{"formula": "La-doped, O-deficient tetragonal Hf0.5Zr0.5O2 (P42/nmc) with La on 12.5% of cation sites and compensating vacancies on 3.12% of O sites", "case": "εxx = εyy = -2% referred to the polar phase's (111) plane, this phase's own lowest-energy orientation, one SQS realization, Hf14Zr14La4O62", "xc": "LDA", "remark": "the same calculation in r2SCAN+rVV10 missed its lab check; the tetragonal cell is distorted, and is tetragonal only on average", "energy relative to the antipolar Pbca film [meV per formula unit]": -49.8}